{"formula": "CoCuS2", "sg": "P2_1/m, monoclinic", "xc": "r2SCAN shifted to the HSE06 gap", "index of refraction for b-polarized light (589 nm)": 4.33, "589 nm refractive index for polarization 10° off the c-axis": 4.47, "refractive index at 589 nm for light polarized almost perpendicular to the bc plane": 4.84}
{"formula": "Rh4Ca3Ge4", "sg": "I-43m, cubic", "xc": "r²SCAN", "electric field gradient V_zz at Ca [×10²¹ V/m²]": -6.22, "Ca quadrupolar asymmetry parameter η_Q": 0.00, "Ca quadrupolar coupling constant C_Q (absolute value) [MHz]": 6.13, "maximum calcium nuclear quadrupole resonance (NQR) frequency [MHz]": 1.31, "electric field gradient V_zz at Rh [×10²¹ V/m²]": -2.52, "Rh quadrupolar asymmetry parameter η_Q": 0.00}
{"formula": "NpK2I4Cl2", "sg": "C2/m, monoclinic", "xc": "r2SCAN+U", "atomic volume [Å³ per atom]": 40.6}
{"formula": "Cu2Pd6Mn", "sg": "C2/m, monoclinic", "xc": "r²SCAN", "magnetic polarization J [T]": 0.48, "spin polarization ratio at the Fermi level [%]": -11}